DFT results

Task: estimate the LAK on r2SCAN geometries result for an O atom (bonded to 3 Ga; 2.10 Å from the defect) at an O vacancy (charge +2; the missing O was bonded to 2 In and 1 Ga; nearest metals Ga at 2.0 Å, In at 2.4 Å, Zn at 2.8 Å, Ga at 2.8 Å and In at 2.8 Å) in a-InGaZnO4 at a low density of 4.75 g/cm³ (remark: such values missed their lab check; a learned potential made the glass; includes a lasting rearrangement of the glass).
Answer: ¹⁷O quadrupole coupling constant (C_Q) 5.37 MHz